Crystal & System & Method & Remark & Result \\
\hline
Ir(111) with 8.8×10¹⁴ F/cm² on its terrace & etch step *IrF5 + *F → IrF6(g) (the Ir is an adatom, and takes F from the terrace), 1.02 nm² surface cell & transition-state theory on r²SCAN+rVV10 & not checked against measurements; a lower path may exist; a structure isn't fully relaxed; its electronic state is in doubt; the path was followed in a higher electronic state; the products lie above the transition state & log10(k/s⁻¹) for barrier crossing at 25 °C -15.5; log10(k/s⁻¹) for barrier crossing at 250 °C -3.2; log10(k/s⁻¹) for barrier crossing at 600 °C 3.3 \\
hydroxylated m-HfO2(001) surface with 7.6 nm⁻² of bridging OH & reaction O-H* + O-AlMe2* → (O)2AlMe* + CH4 (later ligand exchange; following O-H* + AlMe3 → O-AlMe2* + CH4; the grafted Al is bonded to two O and one OH of the surface), 1.06 nm² supercell & transition-state theory on rev-vdW-DF2//r²SCAN+rVV10 & r2SCAN+rVV10 missed its lab check on barriers & log10 of the barrier-crossing rate constant (k in s⁻¹) at 100 °C 5.6; log10 of the barrier-crossing rate constant (k in s⁻¹) at 200 °C 7.1; log10 of the barrier-crossing rate constant (k in s⁻¹) at 300 °C 8.1; log10 of the barrier-crossing rate constant (k in s⁻¹) at 400 °C 8.7 \\
amorphous SiO2 with 4.1 × 10¹⁴ OH groups/cm² & reaction O-H* + O-GeMe3* → (O)2GeMe2* + CH4 (later ligand exchange; following O-H* + GeMe4 → O-GeMe3* + CH4; the grafted Ge is bonded to one O of the surface), 1.45 nm² supercell & transition-state theory on rev-vdW-DF2//r²SCAN+rVV10 & r2SCAN+rVV10 missed its lab check on barriers; one patch of a glass that a learned potential made & log10 of the barrier-crossing rate constant (k in s⁻¹) at 100 °C -14.6; log10 of the barrier-crossing rate constant (k in s⁻¹) at 200 °C -9.0; log10 of the barrier-crossing rate constant (k in s⁻¹) at 300 °C -5.3; log10 of the barrier-crossing rate constant (k in s⁻¹) at 400 °C -2.8 \\
β-Si3N4(0001) with surface group densities of 6.0 nm⁻² for NH2 and 6.0 nm⁻² for NH & etch step (*N)2(*NH)Si(CF3) + HCl(g) → (*N)2(*NH)SiCl + CHF3(g) (HCl replacing CF3), 1.50 nm² surface cell & transition-state theory on RPBE//r²SCAN+rVV10 & r2SCAN+rVV10 missed its lab check on barriers; a higher saddle may lie on the way; a proton is already shared or passed in the adsorbed state & decadic logarithm of the barrier-crossing rate constant in s⁻¹ from the adsorbed state at 25 °C -29.2; decadic logarithm of the barrier-crossing rate constant in s⁻¹ from the adsorbed state at 250 °C -10.7; decadic logarithm of the barrier-crossing rate constant in s⁻¹ from the adsorbed state at 600 °C -0.7 \\
hydrogen-terminated AlN(0001) surface & reaction AlCH3(g) + H* → AlH(CH3)* (insertion in a surface bond) at a surface Al atom, θ_H = 0.75 ML, cell area 1.00 nm² & transition-state theory on rev-vdW-DF2//r²SCAN+rVV10 & not checked against measurements & log k (base 10, s⁻¹) referenced to the adsorbed state, T = 1100 °C 8.3; log k (base 10, s⁻¹) referenced to the adsorbed state, T = 1350 °C 9.0; log k (base 10, s⁻¹) referenced to the adsorbed state, T = 1600 °C 9.6 \\
unpassivated Pt(111) surface & reaction F* + H* → HF (ligand's removal by adsorbed hydrogen; following HF → F* + H*), 1.07 nm² surface cell & transition-state theory on rev-vdW-DF2//r²SCAN+rVV10 & not checked against measurements; its electronic state is in doubt & log10(k/s⁻¹) at 100 °C 9.3; log10(k/s⁻¹) at 200 °C 10.0; log10(k/s⁻¹) at 300 °C 10.5; log10(k/s⁻¹) at 400 °C 10.8 \\
uncovered (10-10) face of ZnO in the wurtzite structure & reaction SiH(NMe2)3 → SiH(NMe2)2* + NMe2* (dissociative adsorption), 1.34 nm² surface cell & transition-state theory on HSE06-D3(BJ)//r²SCAN+rVV10 & r2SCAN+rVV10 missed its lab check on barriers; a lower path may exist; crowded by its periodic images; the saddle may be that of another motion & log k (base 10, s⁻¹) referenced to the adsorbed state, T = 100 °C 8.5; log k (base 10, s⁻¹) referenced to the adsorbed state, T = 200 °C 9.4; log k (base 10, s⁻¹) referenced to the adsorbed state, T = 300 °C 10.1; log k (base 10, s⁻¹) referenced to the adsorbed state, T = 400 °C 10.5 \\
hydroxylated hexagonal La2O3(0001), with 10.0 OH per nm² & reaction O-H* + O-Zr(NEtMe)3* → (O)2Zr(NEtMe)2* + HNEtMe (later ligand exchange; following O-H* + Zr(NEtMe)4 → O-Zr(NEtMe)3* + HNEtMe; the grafted Zr is bonded to one O and one OH of the surface), 1.20 nm² cell & transition-state theory on RPBE//r²SCAN+rVV10 & r2SCAN+rVV10 missed its lab check on barriers & log10(k/s⁻¹) at 100 °C 7.8; log10(k/s⁻¹) at 200 °C 8.8; log10(k/s⁻¹) at 300 °C 9.5; log10(k/s⁻¹) at 400 °C 10.0 \\
clean (001) surface of silicon with 2×1 periodicity & reaction SiH3Cl(g) → SiH2Cl* + H* (dissociative adsorption) at neighbouring atoms of two dimers in one row (bare Ge and bare Ge), 2.36 nm² surface cell & transition-state theory on r²SCAN+rVV10 & this method missed its lab check on barriers; a state with two lone dangling bonds may have a lower, spin-polarized form & log k (base 10, s⁻¹) referenced to the adsorbed state, T = 800 °C 9.0; log k (base 10, s⁻¹) referenced to the adsorbed state, T = 1000 °C 9.4 \\
pristine GaP(110) & reaction PH2C(CH3)3(g) → PHC(CH3)3* + H* (dissociative adsorption; PHC(CH3)3 goes to the Ga atom and H to the P atom) at two bonded surface atoms (bare Ga and bare P), 1.25 nm² supercell & transition-state theory on r²SCAN+rVV10 & this method missed its lab check on barriers & decadic logarithm of the unimolecular rate constant (s⁻¹) for reaction of the adsorbed complex at 400 °C 3.8; decadic logarithm of the unimolecular rate constant (s⁻¹) for reaction of the adsorbed complex at 550 °C 5.5; decadic logarithm of the unimolecular rate constant (s⁻¹) for reaction of the adsorbed complex at 700 °C 6.7 \\
otherwise H-covered Ge(001)-2×1 & reaction Ga(C2H5)3(g) → Ga(C2H5)2* + C2H5* (dissociative adsorption) at the two atoms of one dimer (bare Ge and bare Ge), 2.56 nm² cell & transition-state theory on HSE06-D3(BJ)//r²SCAN+rVV10 with a ωB97M-V cluster correction & r2SCAN+rVV10 missed its lab check on barriers & log k (base 10, s⁻¹) referenced to the adsorbed state, T = 300 °C 5.9; log k (base 10, s⁻¹) referenced to the adsorbed state, T = 400 °C 6.9; log k (base 10, s⁻¹) referenced to the adsorbed state, T = 500 °C 7.6 \\
clean (110) surface of AlAs & reaction Te (adatom) + As (top layer) → Te (top layer) + As (adatom) (an adatom's exchange into the top layer), 1.36 nm² surface cell & transition-state theory on ωB97M-V//r²SCAN+rVV10 & not checked against measurements & log10(k/s⁻¹) at 400 °C 7.4; log10(k/s⁻¹) at 550 °C 8.3; log10(k/s⁻¹) at 700 °C 9.0 \\
Si(100)-(2×1), with one H on each dimer atom & reaction Si-H* + SiH2(NMe2)2 → Si-SiH2(NMe2)* + HNMe2 (ligand exchange on a hydrogen-ended surface), 1.18 nm² cell & transition-state theory on HSE06-D3(BJ)//r²SCAN+rVV10 & not checked against measurements; a higher saddle may lie on the way & decadic logarithm of the unimolecular rate constant (s⁻¹) for reaction of the adsorbed complex at 100 °C -1.6; decadic logarithm of the unimolecular rate constant (s⁻¹) for reaction of the adsorbed complex at 200 °C 1.3; decadic logarithm of the unimolecular rate constant (s⁻¹) for reaction of the adsorbed complex at 300 °C 3.2; decadic logarithm of the unimolecular rate constant (s⁻¹) for reaction of the adsorbed complex at 400 °C 4.5 \\
zinc-blende ZnS(110) with 1 ML of H2S (one per surface Zn), one third dissociated to SH + H & reaction S-H* + AlMe3 → S-AlMe2* + CH4 (first ligand exchange), 1.22 nm² surface cell & transition-state theory on rev-vdW-DF2//r²SCAN+rVV10 & r2SCAN+rVV10 missed its lab check on barriers; the reference surface relaxed to a lower form & log k (base 10, s⁻¹) referenced to the adsorbed state, T = 100 °C 9.4; log k (base 10, s⁻¹) referenced to the adsorbed state, T = 200 °C 10.0; log k (base 10, s⁻¹) referenced to the adsorbed state, T = 300 °C 10.4; log k (base 10, s⁻¹) referenced to the adsorbed state, T = 400 °C 10.7 \\
OH-terminated 4H-SiC(0001) with one OH per surface Si & reaction O-H* + AlMe3 → O-AlMe2* + CH4 (first ligand exchange), 0.98 nm² supercell & transition-state theory on HSE06-D3(BJ)//r²SCAN+rVV10 with a CCSD(T) cluster correction & r2SCAN+rVV10 missed its lab check on barriers; a lower path may exist; on the hexagonally stacked one of this polytype's two terraces & decadic logarithm of the unimolecular rate constant (s⁻¹) for reaction of the adsorbed complex at 300 °C 7.4; decadic logarithm of the unimolecular rate constant (s⁻¹) for reaction of the adsorbed complex at 400 °C 8.1 \\
InSb (110) surface, otherwise clean & reaction C2H5* + H* → C2H6(g) (recombinative desorption) at two top atoms that face each other across a trough (In-C2H5 and Sb-H), 1.80 nm² surface cell & transition-state theory on RPBE//r²SCAN+rVV10 & r2SCAN+rVV10 missed its lab check on barriers & log10(k/s⁻¹) at 300 °C 4.9; log10(k/s⁻¹) at 400 °C 6.0; log10(k/s⁻¹) at 500 °C 6.8 \\
fluorinated (111) surface of cubic bixbyite In2O3, 3.4 F atoms/nm² & ligand transfer F* + BCl3 → Cl* + BFCl2, which hands Cl to a top In atom (originally bonded to 3 O and 3 F), 1.78 nm² surface cell & transition-state theory on RPBE//r²SCAN+rVV10 & r2SCAN+rVV10 missed its lab check on barriers; a higher saddle may lie on the way; a lower path may exist; the barrier may be largely the molecule's release from another site; the reagent may bind far more strongly at the surface's O & common logarithm of the elementary-step rate constant in s⁻¹ at 150 °C, referenced to the adsorbed state -3.6; common logarithm of the elementary-step rate constant in s⁻¹ at 250 °C, referenced to the adsorbed state -0.3; common logarithm of the elementary-step rate constant in s⁻¹ at 350 °C, referenced to the adsorbed state 1.9 \\
GaN (10-10) surface, otherwise clean & reaction H* + H* → H2(g) (recombinative desorption) at two bonded surface atoms (B-H and N-H), 1.32 nm² surface cell & transition-state theory on RPBE//r²SCAN+rVV10 & r2SCAN+rVV10 missed its lab check on barriers & log10(k/s⁻¹) at 700 °C 3.8; log10(k/s⁻¹) at 900 °C 5.4; log10(k/s⁻¹) at 1100 °C 6.6 \\
hydroxylated alpha-Al2O3 (0001) surface with 15.3 bridging OH groups per square nanometre & reaction O-H* + (O)2AlEt* → (O)3Al* + C2H6 (later ligand exchange; following O-H* + AlEt3 → O-AlEt2* + C2H6 and then O-H* + O-AlEt2* → (O)2AlEt* + C2H6; the grafted Al is bonded to two O and one OH of the surface), 1.37 nm² surface cell & transition-state theory on RPBE//r²SCAN+rVV10 & r2SCAN+rVV10 missed its lab check on barriers & log10(k/s⁻¹) at 100 °C -0.8; log10(k/s⁻¹) at 200 °C 2.1; log10(k/s⁻¹) at 300 °C 3.9; log10(k/s⁻¹) at 400 °C 5.3 \\
GaAs(110) with OH on every surface Ga and H on every surface As, one per atom & reaction O-H* + ZnEt2 → O-ZnEt* + C2H6 (first ligand exchange), 1.35 nm² surface cell & transition-state theory on HSE06-D3(BJ)//r²SCAN+rVV10 & r2SCAN+rVV10 missed its lab check on barriers & log k (base 10, s⁻¹) referenced to the adsorbed state, T = 300 °C 6.1; log k (base 10, s⁻¹) referenced to the adsorbed state, T = 400 °C 7.0 \\
bare amorphous InGaZnO4 & reaction SiH(NMe2)3 → SiH(NMe2)2* + NMe2* (dissociative adsorption), 1.16 nm² cell & transition-state theory on r²SCAN+rVV10 & this method missed its lab check on barriers; a higher saddle may lie on the way; one patch of a glass that a learned potential made & decadic logarithm of the unimolecular rate constant (s⁻¹) for reaction of the adsorbed complex at 100 °C -4.0; decadic logarithm of the unimolecular rate constant (s⁻¹) for reaction of the adsorbed complex at 200 °C -0.5; decadic logarithm of the unimolecular rate constant (s⁻¹) for reaction of the adsorbed complex at 300 °C 1.8; decadic logarithm of the unimolecular rate constant (s⁻¹) for reaction of the adsorbed complex at 400 °C 3.4 \\
OH-terminated β-Ga2O3(010) with 5.8 terminal OH/nm² plus 5.8 bridging OH/nm² & reaction O-Sn(iPr)(NMe2)2* + H2O → O-Sn(iPr)(NMe2)(OH)* + HNMe2 (co-reactant's ligand exchange; following O-H* + Sn(iPr)(NMe2)3 → O-Sn(iPr)(NMe2)2* + HNMe2; the grafted Sn is bonded to one O and two OH of the surface), 1.37 nm² surface cell & transition-state theory on HSE06-D3(BJ)//r²SCAN+rVV10 & r2SCAN+rVV10 missed its lab check on barriers; a barrierless path may exist; a higher saddle may lie on the way; the barrier may be largely the molecule's release from another site; the products lie above the transition state; the reference surface relaxed to a lower form & log k (base 10, s⁻¹) referenced to the adsorbed state, T = 400 °C 6.5 \\
clean InN(000-1)-(2×2) with In adatoms & reaction GaCl3(g) → GaCl2* + Cl* (dissociative adsorption; GaCl2 goes to the In adatom and Cl to the N rest atom) at an adatom and the nearest rest atom (bare In and bare N), 1.30 nm² surface cell & transition-state theory on r²SCAN+rVV10 & this method missed its lab check on barriers; a higher saddle may lie on the way; a spin crossing wasn't calculated & log k (base 10, s⁻¹) referenced to the adsorbed state, T = 400 °C -14.9; log k (base 10, s⁻¹) referenced to the adsorbed state, T = 550 °C -9.6; log k (base 10, s⁻¹) referenced to the adsorbed state, T = 700 °C -5.9 \\